Calculated properties

LDA gives tetragonal (P42/nmc) ZrO2 with Y on 6.25% of the cation sites, Ti on 3.12% of the cation sites and compensating vacancies on 1.56% of the O sites (stress-free, one quasi-random Zr29Y2TiO63 cell) (remark: not checked against measurements) a direction-averaged optical permittivity of 5.53.
r2SCAN gives tetragonal (P42/nmc) ZrO2 with Gd on 6.25% of the cation sites and compensating vacancies on 1.56% of the O sites (clamped to the polar phase's (111) plane at -2% biaxial strain, in its own lowest orientation, one quasi-random Zr30Gd2O63 cell) (remark: not checked against measurements; the tetragonal cell is distorted, and is tetragonal only on average) a direction-averaged optical permittivity of 4.98.
r2SCAN gives Pca2₁ ZrO2 with 6.25% Sb on cation sites, compensated by vacancies on 1.56% of O sites (fully relaxed Zr30Sb2O63 supercell, one special quasi-random structure) (remark: not checked against measurements) a direction-averaged optical permittivity of 5.15.
HSE06 gives ZrO2, tetragonal, S.G. P42/nmc, cation sites 6.25% Si and 6.25% Ce (fully relaxed Zr28Si2Ce2O64 supercell, one special quasi-random structure) (remark: not checked against measurements; the tetragonal cell is distorted, and is tetragonal only on average; the cell is held, and may deform if free) a direction-averaged optical permittivity of 4.66.
HSE06 predicts that polar orthorhombic (Pca21) Hf0.5Zr0.5O2 with Ga on 18.8% of the cation sites and compensating vacancies on 4.69% of the O sites (stress-free, one quasi-random Hf13Zr13Ga6O61 cell) (remark: not checked against measurements) has a direction-averaged optical permittivity of 4.35.
r2SCAN+rVV10 gives tetragonal P42/nmc Hf0.5Zr0.5O2 with Bi substituting 18.8% of the cation sites and charge-compensating vacancies on 4.69% of the O sites (fully relaxed Hf13Zr13Bi6O61 supercell, one special quasi-random structure) (remark: not checked against measurements; the tetragonal cell is distorted, and is tetragonal only on average) a direction-averaged optical permittivity of 5.20.
LDA predicts that tetragonal P42/nmc Hf0.5Zr0.5O2 with Ba substituting 3.12% of the cation sites and charge-compensating vacancies on 1.56% of the O sites (epitaxial constraint: polar phase (001), biaxial strain +1%, orientation of lowest energy for this phase, 1 SQS, Zr16Hf15BaO63) (remark: not checked against measurements; the tetragonal cell is distorted, and is tetragonal only on average) has a direction-averaged optical permittivity of 5.29.
HSE06 gives polar o-Hf0.5Zr0.5O2 co-doped with cation-site Al (12.5%) and anion-site F (6.25%) (fully relaxed Hf14Zr14Al4O60F4 supercell, one special quasi-random structure) (remark: not checked against measurements; a more distorted form of the stress-free polar phase is lower) a direction-averaged optical permittivity of 4.26.
r2SCAN gives 6.25 cat% Sr-doped t-ZrO2 (P42/nmc) with charge-compensating vacancies on 3.12% of the oxygen sites and dopants filling, one after another, neighboring cation layers normal to the polar-phase b axis (unstrained Zr30Sr2O62 supercell) (remark: not checked against measurements) a direction-averaged optical permittivity of 4.95.
PBEsol predicts that ZrO2, tetragonal, S.G. P42/nmc, cation sites 12.5% Sc and 12.5% Nb (fully relaxed Zr24Sc4Nb4O64 supercell, one special quasi-random structure) (remark: not checked against measurements) has a direction-averaged optical permittivity of 5.67.
PBEsol predicts that monoclinic (P21/c) HfO2 with Al on 12.5% and Ti on 6.25% of cation sites and compensating vacancies on 3.12% of O sites (fully relaxed Hf26Al4Ti2O62 supercell, one special quasi-random structure) (remark: not checked against measurements) has a direction-averaged optical permittivity of 4.86.
LDA predicts that Hf0.5Zr0.5O2 in the tetragonal P42/nmc phase with 3.12% titanium substitution on the cation sublattice (fully relaxed Zr16Hf15TiO64 supercell, one special quasi-random structure) (remark: not checked against measurements) has a direction-averaged optical permittivity of 5.46.
PBEsol predicts that In-Ta co-doped m-ZrO2 (P21/c), 6.25 cat% In and 6.25 cat% Ta (fully relaxed Zr28In2Ta2O64 supercell, one special quasi-random structure) (remark: not checked against measurements) has a direction-averaged optical permittivity of 5.33.
r2SCAN+rVV10 gives tetragonal P42/nmc ZrO2 with Y substituting 6.25% of the cation sites and charge-compensating vacancies on 1.56% of the O sites (epitaxial constraint: polar phase (111), biaxial strain -1%, orientation of lowest energy for this phase, 1 SQS, Zr30Y2O63) (remark: not checked against measurements) a direction-averaged optical permittivity of 5.04.
r2SCAN+rVV10 predicts that Y/Ta co-substituted Pca2₁ HfO2 (Y on 3.12% of cation sites, Ta on 3.12% of cation sites) (fully relaxed Hf30YTaO64 supercell, one special quasi-random structure) (remark: not checked against measurements) has a direction-averaged optical permittivity of 4.75.
PBEsol predicts that ZrO2 with the monoclinic P21/c structure and 12.5% cationic substitution by Si (fully relaxed Zr28Si4O64 supercell, one special quasi-random structure) (remark: not checked against measurements; a more distorted form of the stress-free monoclinic phase is lower) has a direction-averaged optical permittivity of 5.13.